{"formula": "β-Si3N4(0001) with 6.0 OH and 6.0 NH per nm²", "case": "reaction O-H* + Mo(MeCp)(CO)2(NO) → O-Mo(CO)2(NO)* + MeCpH (Mo(MeCp)(CO)2(NO) = dicarbonyl(methylcyclopentadienyl)(nitrosyl)molybdenum), 1.50 nm² cell", "xc": "r²SCAN+rVV10", "remark": "an unconfirmed saddle; the slab has a lower form", "lower bound on the transition state's imaginary frequency [cm-1]": 1095, "zero-point correction to the transition-state energy (relative to the separated reactants) [eV]": -0.12}
{"formula": "amorphous SiO2 with 4.1 OH per nm²", "case": "etch step (*O)2SiF(OH) + HF(g) + H2O(g) → (*O)2SiF2 + H2O(g) + H2O(g) (HF replacing OH, with H2O as the proton's relay), at a site where one Si atom starts bonded to F at 1.59, O at 1.59, O at 1.61, O at 1.63 Å, 1.45 nm² cell", "xc": "r²SCAN+rVV10", "remark": "one patch of a glass that a learned potential made; one site of one small amorphous model; the reference surface relaxed to a lower form; the saddle covers only part of the step; the surface is metastable, as it has a lower form", "lower bound on the transition state's imaginary frequency [cm-1]": 190}
{"formula": "dimer-reconstructed Si(100)-(2×1) surface with each dimer atom capped by one H", "case": "etch step (*Si)2(*SiH)SiH + H2O(g) + H2O(g) → (*Si)2(*SiH)Si(OH) + H2(g) + H2O(g) (H2O replacing H, with a second H2O as the proton's relay), simulation cell with a 1.18 nm² cross-section parallel to the surface", "xc": "r²SCAN+rVV10", "lower bound on the transition state's imaginary frequency [cm-1]": 739}